Calculated properties

ωB97M-V/SMD//B3LYP-D4 gives the aqueous cleavage of the Si-O bond of SiF3-OB(OH)3⁻ (a cluster model of borosilicate glass) by water (associative route in pure H₂O, 3 explicit waters in addition to the reactants) (remark: this method missed its lab check; rough, as its top isn't a saddle) a Gibbs energy barrier at 25 °C (largest rise from the reactants or any minimum reached first) of 27.8 kJ/mol and a log10 of the Eyring rate per bond in s⁻¹ (25 °C, in pure water) of 7.9. HSE06 on r²SCAN+rVV10 geometries predicts that anatase TiO2 (001) (bulk I41/amd, free-standing slab, 6 cation layers) (under +2% biaxial strain, clean surfaces) (remark: not checked against measurements) has a surface energy (mean of both faces, relative to the equally strained crystal) of 1.12 J/m2 and a magnitude of the difference between its faces' vacuum levels of 0.00 eV. r²SCAN+rVV10 predicts that the reaction OH* + CF3COOH → O2CCF3* + H2O (surface group's replacement) on hydroxylated monoclinic ZrO2(-111), with 4.5 bridging OH per nm² (1.33 nm² cell) (remark: not checked against measurements; a more strongly bound state lies off this path) has an adsorption energy before reaction (negative if bound) of -1.32 eV. HSE06 hybrid DFT predicts that O-site N in amorphous Ga-Zn mixed oxide ([Ga]:[Zn] = 1:2) (E_F at CBM, vs. ½N2 and ½O2, original O-site coordination: 1 Ga (1.87 Å) + 3 Zn (1.99, 2.20, 2.21 Å)) (remark: a learned potential made the glass; not checked against measurements, and a related check on crystals missed; one site in one model) has a formation energy (charge +1) of 6.03 eV and a formation energy (charge -1) of 3.13 eV. RPBE//r²SCAN+rVV10 predicts that the reaction BH3(g) → BH2* + H* (dissociative adsorption) at the two atoms of one dimer (bare Si and bare Si) on clean Si(001)-2×1, with one P atom just under the site (2.36 nm² cell) (remark: r2SCAN+rVV10 missed its lab check on barriers; a higher saddle may lie on the way; the saddle covers only a later part of the step) has an activation barrier (from the start of the path) of 0.06 eV, a transition-state energy (relative to the separated reactants) of -1.51 eV and a reverse barrier of 0.09 eV. B2GP-PLYP-D3(BJ)//ωB97X-D3(BJ) gives dissociative electron attachment to gas-phase SnI producing Sn⁻ and I (remark: not checked against measurements) a thermochemical threshold energy at 0 K of 1.71 eV. harmonic transition-state theory on r²SCAN+rVV10//rev-vdW-DF2 gives the reaction CH2C(C)C(CH3)CO* + O* → CHC(C)C(CH3)CO* + OH* on Ru(10-15) (remark: the same calculation in rev-vdW-DF2 missed its lab check on barriers; the barrier may be far too high, as the path may not begin at the reactant's lowest pose) a log10 of the forward rate constant in s⁻¹ (200 °C, per site at unit coverages) of -12.2, a log10 of the forward rate constant in s⁻¹ (300 °C, per site at unit coverages) of -7.7, a log10 of the forward rate constant in s⁻¹ (400 °C, per site at unit coverages) of -4.5 and a log10 of the backward rate constant in s⁻¹ (300 °C, per site at unit coverages) of -3.2. r²SCAN+rVV10 gives the reaction BH3(g) → BH2* + H* (dissociative adsorption; BH2 goes to the C atom and H to the Si atom) at two bonded surface atoms (bare Si and bare C) on 4H-SiC (11-20) surface with the remaining sites H-covered (slab model with a 1.07 nm² lateral cell) (remark: not checked against measurements) a reaction energy (from the separated reactants to the product) of -3.18 eV. HSE06 hybrid DFT gives Sn_In-V_In in bixbyite In2O3 (Ia-3) (net charge -1, electron spin 1/2, host In sites with 6 bonds to O averaging 2.18 Å and 6 averaging 2.19 Å, symmetry close to C1) (remark: this charge is never the stable one) a net spin on all the In atoms of -0.02 electrons, a net spin on all the O atoms of 1.02 electrons and a net spin on all the Sn atoms of 0.00 electrons. HISS predicts that F_O in ferroelectric orthorhombic HfO2 (O site, CN = 3 (Hf), d_avg = 2.10 Å, M = 0 μB (q = +1), 1 μB (q = 0)) (remark: one charge is never the lowest (negative U); such values missed their lab check) has a vertical photoionization energy (electron release from charge 0) of 1.95 eV and a vertical emission energy if radiative (hole capture at charge 0) of 5.02 eV. transition-state theory on HSE06-D3(BJ)//r²SCAN+rVV10 predicts that the reaction N-H* + Ru(EtCp)(NC4H4) → N-Ru(NC4H4)* + EtCpH (Ru(EtCp)(NC4H4) = (ethylcyclopentadienyl)(pyrrolyl)ruthenium) on AlN(0001) with every outermost Al atom capped, 75% by NH2 and 25% by NH3 (supercell area 1.00 nm², p_gas = 10 Pa) (remark: r2SCAN+rVV10 missed its lab check on sticking probabilities; a higher saddle may lie on the way; a lower path may exist; a structure isn't fully relaxed; crowded by its periodic images; the polar slab has an unscreened field; with estimated vibrations) has a log10 of the net rate per site in s⁻¹, ignoring competing reactions (150 °C) of -23.3, a log10 of the net rate per site in s⁻¹, ignoring competing reactions (250 °C) of -18.9, a log10 of the net rate per site in s⁻¹, ignoring competing reactions (350 °C) of -15.9 and a log10 of the net rate per site in s⁻¹, ignoring competing reactions (450 °C) of -13.7. ωB97M-V/SMD//B3LYP-D4 gives the Si(GeH3)2(OH)-H + HO2⁻ reaction (Si-H oxidation in water, cluster model of SiGe) (3 extra explicit H2O, [etchant] = 1 M, multistep oxidation pathway) (remark: this method missed its lab check) a Gibbs energy of the reactant complex relative to the separated reactants (25 °C) of -14.4 kJ/mol, a Gibbs energy of the first transition state relative to the separated reactants (Si-O forms, 25 °C) of 18.9 kJ/mol, a Gibbs energy of the intermediate relative to the separated reactants (adduct, 25 °C) of -4.7 kJ/mol and a Gibbs energy of the product complex relative to the separated reactants (25 °C) of -439.7 kJ/mol. r²SCAN molecular dynamics predicts that a recoiling Si atom in Si (Fd-3m) (bonded to 4 Si, 144-atom cell at 0 K, kicked along [0.03 -1 0.37], 43° from pointing at a bonded neighbour, on a line that passes 1.2 Å from the Si atom 4.3 Å ahead, one trajectory after a recoil of 15.7 eV) (remark: from the last frame, without relaxing) has a number of vacant Si sites left of 1, a number of atoms left out of place (interstitial, shifted or on another element's site) of 2, a number of atoms that took a like atom's site of 1 and a final distance of the struck atom from its site of 4.5 Å. HSE06 + one-dimensional multiphonon theory predicts that Mn_Ga in indium gallium zinc oxide InGaZnO4 (P2/m) (ordered-cation model, N↑ − N↓ equivalent to 2 μB at q = +2 and 3 μB at q = +1) (remark: other routes probably dominate; such values missed their lab check badly, and real capture can be far faster) has a direct multiphonon capture cross-section at 300 K (electron capture at charge +2) of 5.1e-22 cm², a direct multiphonon capture cross-section at 150 K (electron capture at charge +2) of 8.1e-23 cm², a direct multiphonon capture cross-section at 450 K (electron capture at charge +2) of 2.7e-21 cm², a direct multiphonon capture coefficient at 300 K (electron capture at charge +2) of 1.2e-14 cm³/s and an activation energy of the capture cross-section near 300 K (electron capture at charge +2) of 0.10 eV. CCSD(T)//ωB97X-D3(BJ) predicts that the gas-phase dissociative electron attachment e⁻ + InHEt2 → InHEt⁻ + C2H5 (remark: not checked against measurements) has a thermochemical threshold energy at 0 K of 1.15 eV. LC-ωPBE-D3(BJ)/SMD//B3LYP-D4 gives the aqueous cleavage of the Si-O bond of Si(OH)2-O in the ring Si(OH)2O(Si(OH)2O) (a cluster model of strained SiO2) by HF2⁻ (3 added explicit waters, c(etchant) = 1 mol/L, along the associative path) (remark: this method missed its lab check) a Gibbs energy of the reactant complex relative to the separated reactants (25 °C) of -3.6 kJ/mol, a Gibbs energy of the first transition state relative to the separated reactants (Si-F forms, 25 °C) of 19.5 kJ/mol, a Gibbs energy of the intermediate relative to the separated reactants (adduct, 25 °C) of -36.1 kJ/mol, a Gibbs energy of the second transition state relative to the separated reactants (Si-O breaks and H transfer, 25 °C) of -31.6 kJ/mol and a Gibbs energy of the product complex relative to the separated reactants (25 °C) of -92.1 kJ/mol. CCSD(T)//ωB97X-D3(BJ) gives gas-phase negative ion formation via e⁻ + MoF2(OH) → MoF(OH) + F⁻ (remark: not checked against measurements) a thermochemical threshold energy at 0 K of 2.13 eV. RPBE at r²SCAN's lattice gives C_O-C_O in hafnium zirconium oxide HfZrO4 (Pc) (polar o-phase, alternating Hf/Zr (001) layers, q = +2, 3-coordinate O site, defect point group C1) a bond length C-C (at the defect) of 1.262 Å. HSE06 on r²SCAN+rVV10 geometries gives antipolar orthorhombic Pbca HfO2 with 1.56% uncompensated O vacancies on the O sites (epitaxially constrained to the polar phase's 0% biaxially strained (111) plane, in its own most stable orientation, Hf32O63 cell) (remark: not checked against measurements) a highest filled level relative to the polar Pca21 film's (aligned at the anions) of -0.02 eV and a lowest empty level relative to the polar Pca21 film's (aligned at the anions) of -0.02 eV. r²SCAN+rVV10 predicts that one Cu adatom on Cu(100) with substitutional Pd at x = 0.25 in the first atomic layer (remark: the added element's arrangement is assumed) has a distance to the nearest Cu atom (at its lowest site) of 2.35 Å, a height above the clean surface's outermost atom (at its lowest site) of 1.52 Å, a Bader charge (at its lowest site) of 0.05 e and a magnitude of its Hirshfeld spin moment (at its lowest site) of 0.00 μB. optB88-vdW//rev-vdW-DF2 gives P2* on Mo(321) (remark: the same calculation in rev-vdW-DF2 missed its lab check; some starts fell apart, so it may be short-lived) a formation energy (against PH3(g) and H2(g)) of -3.67 eV. HSE06 hybrid DFT predicts that Fe_Ga in wurtzite GaN (minimum-energy configuration at every charge state) (remark: not checked against measurements) has a relaxation volume (charge 0) of 1.0 Å³, a slope of the formation energy with tensile biaxial strain in the (001) plane (charge 0) of -22 meV/% and a slope of the formation energy with tensile strain under uniaxial stress along [100] (charge 0) of -8 meV/%. r²SCAN-D4//ωB97X-D3(BJ) predicts that the gas-phase dissociative ionization e⁻ + SiMe3(NCO) → SiMe3⁺ + NCO + 2 e⁻ (remark: not checked against measurements) has a thermochemical threshold energy at 0 K of 11.44 eV. HSE06 hybrid DFT predicts that Ga on Sr's site in cubic SrTiO3 (Pm-3m) (with the pure elements as reservoirs) (remark: not checked against measurements) has a formation energy with Fermi level in mid gap of 3.92 eV, a most stable charge with Fermi level in mid gap of 1 e, a formation energy with Fermi level at valence band top (charge +1) of 2.25 eV and a formation energy with Fermi level at valence band top (charge -1) of 8.16 eV. r2SCAN meta-GGA predicts that an additional O atom in a-Ru72B28 (averaged over cells, excluding ZPE) (remark: not checked against measurements; a learned potential made the glass) has a solution energy at the most stable site (per atom, from triplet O2 gas) of -0.65 eV. rev-vdW-DF2 predicts that decomposition of adsorbed CHCCCHCHC to adsorbed CHCHCCCH and adsorbed atomic carbon on Ni/Si-terminated NiSi(111) has a C-C distance in the transition state (breaking bond) of 2.28 Å, a magnitude of the transition state's imaginary frequency (rigid slab) of 270 cm-1, a net Bader charge on the adsorbate in the transition state of -4.70 e and a zero-point correction to the forward barrier of -0.07 eV. r²SCAN+rVV10 predicts that one Cs atom on a free-standing graphene membrane with a F-terminated nanopore made by removing one six-membered ring, with 6 rim atoms bearing one F each (remark: this method missed its lab check) has a binding energy (at its deepest site, against the free atom, positive if bound) of 1.99 eV, an energy relative to the free atom (at the transition state for passing through) of 1.53 eV, an energy relative to bulk Cs (at its deepest site) of -1.21 eV, an energy relative to bulk Cs (at the transition state for passing through) of 2.31 eV, an energy relative to an adatom on the pristine sheet (at its deepest site) of -0.25 eV and an energy relative to an adatom on the pristine sheet (at the transition state for passing through) of 3.28 eV. LAK + Boltzmann transport with a constant mean free path gives Lu5Sn3 (P63/mcm) (r2SCAN structure) (remark: the same calculation in r2SCAN missed its lab check; may not be converged) an ordinary weak-field Hall coefficient at 295 K (negative if electron-like) (field along a) of -8.37 ×10⁻¹⁰ m³/C, an ordinary weak-field Hall coefficient at 295 K (negative if electron-like) (field along c) of -7.55 ×10⁻¹⁰ m³/C and an ordinary weak-field Hall coefficient at 295 K (negative if electron-like) (averaged over directions) of -8.10 ×10⁻¹⁰ m³/C. ωB97M-V//ωB97X-D3(BJ) gives the gas-phase dissociation ZnMe2(NHMe2)⁺ → ZnMe(NHMe2)⁺ + CH3 (remark: not checked against measurements) a dissociation energy at 0 K of 0.35 eV. rev-vdW-DF2 gives a 5-layer stack of WS2 in AbA CaC BcB AbA BaB stacking (stacking listed bottom to top, anions in uppercase) (remark: not checked against measurements) a lattice constant (fixed at the lone layer's) of 3.170 Å, an interlayer binding energy (per interface) of 22.63 meV/Å², an electrostatic potential step (vacuum above minus below) of 183.4 mV and an out-of-plane 2D polarization (positive upward) of 1.624 pC/m. transition-state theory on rev-vdW-DF2//r²SCAN+rVV10 predicts that bis(cyclopentadienyl)dimethylhafnium adsorbed on a full inhibitor layer of acetylacetone (enol) (bound by Hacac → C5H7O2* + ½ H2; 2.7 per nm²) on bare tungsten(110) (1.48 nm² of surface per supercell) (remark: not checked against measurements; with estimated vibrations) has a log10 of the rate constant of molecular desorption in s⁻¹ (150 °C) of 12.5. scalar-relativistic r²SCAN gives an isolated neutral Sn–Os atom pair (spin treatment: unrestricted, state: lowest found) an expectation value of S² (0.9 Å apart) of 0.00, an expectation value of S² (1 Å apart) of 0.00, an expectation value of S² (1.1 Å apart) of 0.00, an expectation value of S² (1.2 Å apart) of 0.00, an expectation value of S² (1.3 Å apart) of 0.00 and an expectation value of S² (1.4 Å apart) of 0.00.